First-principles data

Q: What does r2SCAN+D3(BJ) give for a sheet of Ge₂CO₂ (I4̄m2) (2 layers)?
A: The cleavage energy is 0.47 J/m².

Q: What does PET-OMat-S (machine-learned potential) give for CdGeN2 (P3m1)?
A: The lowest optical phonon at the zone centre (negative if imaginary) is 88.52 cm⁻¹.